DFT results

| Formula | Space group | Method | ΔEf [eV/atom] |
|---|---|---|---|
| Sr2Au | Fm-3m, No. 225 | r2SCAN | -0.53 |